DFT results

When the formation of CH<sub>3</sub>* and an adsorbed hydrogen atom from CH<sub>4</sub>* on silicon-terminated C49-type TiSi<sub>2</sub>(021) (Miller indices for a < c < b) is calculated with rev-vdW-DF2 (remark: this method missed its lab check; the barrier may be too low, as DFT didn't follow the whole path), the E<sub>TS</sub> − E<sub>IS</sub>, with the adsorbed reactant as initial state is 1.43 eV and the E<sub>TS</sub> − E(gas-phase reactant) is 1.31 eV.
When the reaction Rh(acac)(CO)2* → Rh(acac)(CO)* + CO* on Al/Rh-terminated RhAl(110) (acac: acetylacetonate) is calculated with rev-vdW-DF2 (remark: this method missed its lab check), the E<sub>TS</sub> − E<sub>IS</sub>, with the adsorbed reactant as initial state is 0.51 eV and the E<sub>TS</sub> − E(gas-phase reactant) is -2.26 eV.